Simulation summary

With r2SCAN, we obtain for LaZnGa6 (P4/mmm) an electron–phonon coupling constant λ of 0.50, a Σλ_ν/λ for the three lowest phonon branches (ν = 1–3) of 28 %, a SC transition temperature (Tc) of 0.71 K, an anisotropic superconducting transition temperature of 0.76 K, a superconducting transition temperature from the McMillan formula of 0.84 K and a Tc^AD of 0.85 K.

With r2SCAN, we obtain for In4Sn3O12 (P1) (temperature: 300 K) a lattice thermal conductivity κL of 3.4 W/mK, an isotopically pure lattice thermal conductivity of 3.4 W/mK, a lattice thermal conductivity at a grain size of 100 nm of 2.4 W/mK, a thermal diffusivity α (lattice only) of 1.3 mm²/s, a volumetric heat capacity at constant volume of 2.64 MJ/(m³ K) and a heat-capacity-weighted anharmonic linewidth-to-frequency ratio in percent of 3.3.